When U2Ta6O19 [#63] is calculated with r2SCAN+U, the me* along b is 2.6 m₀, the effective mass of electrons along the crystallographic a axis is 2.8 m₀ and the electron effective mass along c is 3.7 m₀.
When CaCrF4 [#140] is calculated with r2SCAN+U, the electron effective mass in the ab plane is 7.6 m₀ and the electron effective mass along c is 2.4 m₀.
When Sn2(SO4)F2·H2O [#14] is calculated with r2SCAN+rVV10, the CB effective mass me* at 19° from the a* direction is 1.1 m₀, the me* along b is 1.2 m₀ and the electron mass 19° off the c-axis is 1.8 m₀.
When KNpV2O8 [#12] is calculated with r2SCAN, the effective mass of electrons along the crystallographic a axis is 1.2 m₀ and the me* along b is 1.3 m₀.
We ran r2SCAN+rVV10 on Cs2Cu2SeS [#38] and found that its effective mass of electrons along the crystallographic a axis is 0.17 m₀, its me* along b is 0.92 m₀ and its electron effective mass along c is 1.0 m₀.
We ran r2SCAN+U on Ti2VO3(PO4) [#1] and found that its effective electron mass at 12° to the a direction is 4.1 m₀, its effective mass of electrons at an angle of 5° to the crystallographic b axis is 6.8 m₀ and its effective electron mass at 9° to the ab-plane normal is 24 m₀.
We ran r2SCAN+U on BiMnO(PO4) [P-1] and found that its me* (12° from [1−10]) is 0.88 m₀, its me* (16° from [10−1]) is 1.9 m₀ and its me* (19° from [111]) is 2.6 m₀.
When Cs2Tl2MgBr6 [#12] is calculated with r2SCAN+rVV10, the me* along b is 0.51 m₀, the me* (16° from [101]) is 0.62 m₀ and the me* (2° from [10−1]) is 1.6 m₀.
When C11H6Cl2FN [#2] is calculated with r2SCAN+rVV10, the CB effective mass me* at 5° from the a* direction is 2.9 m₀, the me* (7° from [011]) is 4.9 m₀ and the me* (13° from [01−1]) is 11 m₀.
We ran r2SCAN on Rb4Cd2PbGe [#38] and found that its effective mass of electrons along the crystallographic a axis is 0.35 m₀, its me* along b is 0.53 m₀ and its electron effective mass along c is 1.1 m₀.
We ran r2SCAN+rVV10 on InGaSeS2 [Cmc21] and found that its effective mass of electrons along the crystallographic a axis is 0.22 m₀, its electron effective mass along c is 0.22 m₀ and its me* along b is 0.23 m₀.
When Na4PbGe2S6 [#5] is calculated with r2SCAN, the me* along b is 0.44 m₀, the effective mass of electrons along the crystallographic a axis is 0.46 m₀ and the electron effective mass perpendicular to the ab plane is 1.6 m₀.
We ran r2SCAN+rVV10 on C14H16MnN2O6 [#14] and found that its me* along b is 3.5 m₀, its effective electron mass at 10° to the a direction is 3.8 m₀ and its effective electron mass at 10° to the ab-plane normal is 6.3 m₀.
We ran r2SCAN on Rb2Cu2PuS4 [#12] and found that its effective mass of electrons along the crystallographic a axis is 6.4 m₀.
We ran r2SCAN+U+rVV10 on Rb2CrBrCl3 [#41] and found that its effective mass of electrons along the crystallographic a axis is 1.4 m₀, its me* along b is 1.9 m₀ and its electron effective mass along c is 5.7 m₀.
We ran r2SCAN+rVV10 on RbTlZnBr4 [#11] and found that its me* (5° from [10−1]) is 0.45 m₀, its me* along b is 0.75 m₀ and its me* (12° from [101]) is 1.8 m₀.